Simulation summary

Compound & System & Theory & Remark & O K-edge XANES peak height (absolute cross section, peak 1 of 3) [Mb] & O K-edge XAS peak cross-section (peak 2 of 3) [Mb] & σ$_{peak}$ (O K-edge XAS, peak 3 of 3) [Mb] \\
\hline
InGaZnO$_4$ in the amorphous phase & O atom (neighbours Ga at 1.93 Å (which has 6 O), In at 2.16 Å (5 O), In at 2.19 Å (5 O)), defect-free, quenched sample 4, 1 eV broadening, energy scale calibrated to ZnO's measured peak & LAK with a full core hole on r2SCAN geometries & not checked against measurements; a learned potential made the glass & 0.68 & 1.00 & 0.88 \\